Simulation summary

Ba3SrZn2Ir2O12 in Pn-3m / r²SCAN / E(trial's own order) − E(lowest order found, collinear or not): 1.8 meV per magnetic atom / stabilisation energy of non-collinear magnetic order at fixed crystal structure: 0.0 meV per magnetic atom / noncollinear stabilization energy relative to the most stable collinear configuration: 0.0 meV per magnetic atom / E(lowest coplanar or collinear) − E(noncoplanar): 0.0 meV per magnetic atom / stabilization energy of the lowest collinear or noncollinear state relative to the ferromagnet: 56 meV per magnetic atom / magnetization allowing for noncollinear spins: 0.00 T